α-cristobalite SiO2(101) with 4.9 NH2 per nm², reaction N-H* + MgCp2 → N-Mg(C5H5)* + CpH (first ligand exchange), 1.63 nm² cell | rev-vdW-DF2//r²SCAN+rVV10 (remark: not checked against measurements; the surface is metastable, as it has a lower form) | reaction energy with reactants and products at infinite separation: -0.23 eV | relative energy of the adsorbed product state before desorption (separated reactants = 0): -0.46 eV | ΔE_des (gaseous product): 0.22 eV
SiH2Cl2* → SiHCl2* + H* on Ni/Si-terminated NiSi(111) with 1.7 preadsorbed CH2CHCH2 per nm², 1.16 nm² cell | optB88-vdW//rev-vdW-DF2 (remark: not checked against measurements) | ΔE_rxn (species adsorbed separately): -1.27 eV
the reaction HfHCpCl2* → HfCpCl2* + H* on Hf/N-terminated HfN(100) | RPBE//rev-vdW-DF2 (remark: this method puts whole depositions too far uphill) | ΔE_rxn (species adsorbed separately): 0.59 eV
reaction Al(C2H5)Cl* → AlCl* + C2H5* on Al/Cu-terminated θ-CuAl2(101) | optB88-vdW//rev-vdW-DF2 (remark: this method puts whole depositions too far uphill) | ΔE_rxn (species adsorbed separately): 0.15 eV
elementary step *SiClI → *SiI + *Cl over Sc/Si-terminated ScSi(010) (lattice parameters ordered c < a < b) | optB88-vdW//rev-vdW-DF2 (remark: not checked against measurements) | ΔE_rxn (species adsorbed separately): -1.70 eV
hydrogenated amorphous silicon carbide (SiC:H) with 42% H (modelled as Si40C44H60), reaction Si-CH3 + H2S → Si-SH + CH4 of one molecule with one Si-CH3 bond, mean over 3 typical bonds | r²SCAN on r²SCAN+rVV10 geometries (remark: the same calculation in r2SCAN+rVV10 missed its lab check on reaction energies; the glass is a bond-switching model) | energy change on reaction (starting from the free gas and the empty glass, by-product lost to the gas phase, negative if energetically favoured): -0.82 eV
dissociation of adsorbed Si3H8 into adsorbed SiH3SiH2SiH2 and adsorbed H on Ni-terminated δ-Ni2Si(100), axes ordered b < a < c, at a CH2CHCH2 precoverage of 2.9 nm⁻², 1.05 nm² cell | optB88-vdW//rev-vdW-DF2 (remark: not checked against measurements; the layer rearranges into a higher form than its reference, and a lower one may exist; an adsorbate has partly split; it may split as it lands) | ΔE_rxn (species adsorbed separately): -0.06 eV
bare GaN(10-10), reaction H2S → SH* + H* (dissociative adsorption), 0.99 nm² cell | RPBE//r²SCAN+rVV10 (remark: not checked against measurements) | reaction energy from separated reactants to product: -2.19 eV
the reaction CH3CH(CH3)NC(C)NCH(CH3)CH3* → CH3CH(CH3)NCC* + CH3CH(CH3)N* on Co/Si-terminated CoSi2(110) | r²SCAN+rVV10//rev-vdW-DF2 (remark: not checked against measurements) | ΔE_rxn (species adsorbed separately): 0.14 eV
P-doped silica glass (PSG, atomic P/Si = 1/8, Si32P4O74 supercell), reaction P=O + H2 → P(H)-OH of one molecule with one P=O bond, at one 1.45 Å bond picked for a low transition state, with the attacked P bonded to 4 O, and the double bond's O to 1 P | r²SCAN+rVV10 (remark: this method missed its lab check on reaction energies; the glass is a bond-switching model) | reaction energy ΔE referenced to the isolated molecule and the bare glass, negative if favorable: 0.54 eV
reaction HCl* → Cl* + H* on Si-terminated PtSi(011) (axes b < a < c) precovered with 6.3 Cl per nm², 1.58 nm² cell | rev-vdW-DF2 (remark: not checked against measurements; the layer rearranges into a higher form than its reference, and a lower one may exist; the surface itself rearranges) | ΔE_rxn (species adsorbed separately): -0.05 eV
otherwise H-covered Ge(001)-2×1, reaction SnCl3* + H* → SnCl2* + HCl(g) (elimination from an adsorbed fragment; the group's Cl leaves with the other site's H) at the two atoms of one dimer (Ge-SnCl3 and Ge-H), 2.56 nm² cell | rev-vdW-DF2//r²SCAN+rVV10 (remark: not checked against measurements; the surface rearranged as it relaxed) | reaction energy to the separated products at the best site found: 0.89 eV
the reaction MoP(PF3)* → MoP* + PF3* on Mo/N-terminated β-Mo2N(001) | optB88-vdW//rev-vdW-DF2 (remark: this method puts whole depositions too far uphill) | ΔE_rxn (species adsorbed separately): 0.38 eV
the reaction CH3CHCH2* → CH3CCH2* + H* on Si/Ti-terminated Ti5Si3(0001) | RPBE//rev-vdW-DF2 (remark: not checked against measurements; the program warned about an electronic state) | ΔE_rxn (species adsorbed separately): -0.87 eV
Si3H8* dissociation to SiH3SiH2* and SiH3* on the Si-terminated Mo3Si(110) surface at a precoverage of 14.8 F nm⁻², 1.35 nm² cell | r²SCAN+rVV10//rev-vdW-DF2 (remark: not checked against measurements; the surface itself rearranges; the layer rearranges into a lower form than its reference; it may split as it lands; the layer rearranges into a higher form than its reference, and a lower one may exist; the layer has a lower arrangement that the search missed; may include a further rebuilding of the surface) | ΔE_rxn (species adsorbed separately): -0.28 eV
OH-terminated amorphous InGaZnO4 (6.9 OH nm⁻²), reaction O-H* + ZrCl4 → O-ZrCl3* + HCl (first ligand exchange), 1.16 nm² cell | r²SCAN+rVV10 (remark: not checked against measurements; one patch of a glass that a learned potential made; other bonds change too) | reaction energy with reactants and products at infinite separation: -1.33 eV | relative energy of the adsorbed product state before desorption (separated reactants = 0): -1.66 eV | ΔE_des (gaseous product): 0.34 eV
ZrCl4* + SiCl3* → ZrCl3* + SiCl4* on Si-terminated ZrSi2(021), indexed in the c < a < b setting | RPBE//rev-vdW-DF2 (remark: this method puts whole depositions too far uphill) | ΔE_rxn (species adsorbed separately): 0.33 eV
unpassivated Pd(111) surface, reaction ZnEt2 → ZnEt* + Et* (dissociative adsorption), 1.05 nm² cell | RPBE//r²SCAN+rVV10 (remark: not checked against measurements; its electronic state is in doubt) | reaction energy from separated reactants to product: -0.89 eV | reaction energy at the most stable site found, from separated reactants to product: -1.05 eV
Ir(hfac)(ads) → Ir(ads) + hfac(ads) on Ir(100), hfac: hexafluoroacetylacetonate | RPBE//rev-vdW-DF2 (remark: this method puts whole depositions too far uphill) | ΔE_rxn (species adsorbed separately): -0.31 eV
otherwise clean Si (001)-2×1 surface with −3.0% in-plane lattice strain, reaction SiH3* → SiH2* + H* (decomposition of an adsorbed fragment; the group's H moves to a surface Si atom that is three or more bonds from its site, and its Si atom bonds to a surface Si atom that is two bonds from its site) at the two atoms of one dimer (Si-SiH3 and Si-H), 2.22 nm² cell | rev-vdW-DF2//r²SCAN+rVV10 (remark: not checked against measurements; a state with two lone dangling bonds may have a lower, spin-polarized form) | energy change of the reaction: -0.26 eV
the reaction CC(O)CHCO* → OCCHCO* + C* on Rh(100) | RPBE//rev-vdW-DF2 (remark: not checked against measurements) | ΔE_rxn (species adsorbed separately): -0.46 eV
reaction Mo(CH3NCH2)(N(CH3)2)* → Mo(N(CH3)2)* + CH3NCH2* on Mo/Si-terminated tetragonal MoSi2(110) | r²SCAN+rVV10//rev-vdW-DF2 (remark: this method puts whole depositions too far uphill) | ΔE_rxn (species adsorbed separately): 0.57 eV
glassy GeS2, reaction S-S + HBr → S-Br + H-S of one molecule with one S-S bond, at one 2.06 Å bond picked for a low product, with the attacked S bonded to 1 S and 1 Ge, and the leaving S to 1 S and 1 Ge at an angle of 114° to the bond | r²SCAN+rVV10 (remark: this method missed its lab check on reaction energies; a learned potential made the glass) | reaction energy ΔE referenced to the isolated molecule and the bare glass, negative if favorable: -0.63 eV
clean alpha-Al2O3 (1-102), etch step *OH + *OH → *O + H2O(g) (H2O forming from OH and a neighbouring OH; once the site has reacted with 2 HCl), 1.22 nm² cell | HSE06-D3(BJ)//r²SCAN+rVV10 (remark: not checked against measurements; the initial surface may have a lower form) | ΔE for the reaction giving separated products: 3.93 eV | reaction energy to the adsorbed products, before desorption: 1.47 eV